First-principles data

* NaK$_2$Cl$_3$ in P$\bar{3}$m1, #164, +2.4% biaxial strain in the (0001) plane: SevenNet-l3i5 (machine-learned potential) atomic volume 29.9 A^3/atom
* strontium stannate (SrSnO$_3$) in P6$_3$mc, #186: HSE06 theoretical VBM–CBM gap 4.05 eV [expt.: SrSnO3 (orthorhombic perovskite, Pnma): band gap 4.27 eV (indirect)]
* MnPtCo$_6$ in P4/mmm, #123: SevenNet-0 (machine-learned potential) atomic volume 11.6 A^3/atom
* boron antimonide (BSb) in P$\bar{6}$m2, #187: PBE+D2 lowest zone-center optical phonon frequency (negative if imaginary) -182.6 cm⁻¹
* In3Al2BN6 in P31m, -0.5% uniaxial strain along [0001]: PBE total energy per atom referenced to zero strain 0.324 meV per atom, uniaxial normal stress (compression negative) -1.593 GPa
* AlGa$_5$N$_6$ in Cm, #8, +1.2% biaxial strain in the (001) plane: GFN1-xTB (tight binding) atomic volume 13.1 A^3/atom
* platinum dialuminide (PtAl$_2$) in I4/mmm, #139, -3% biaxial strain in the (001) plane, other dimensions held: r2SCAN DOS within ~0.2 eV of E$_F$ 0.213 states/eV per atom, mean Fermi speed 9.606 10⁵ m/s, total energy per atom referenced to zero strain 32.41 meV per atom, mean in-plane stress σ$_∥$ (positive = tensile) -12.49 GPa
* FeMg$_3$Te$_4$ in P$\bar{4}$m2, #115, +1.2% biaxial strain in the (110) plane: LDA largest atomic spin magnetic moment 2.710 Bohr magnetons, total energy per atom referenced to zero strain 0.960 meV per atom, mean in-plane stress σ$_∥$ (positive = tensile) 0.413 GPa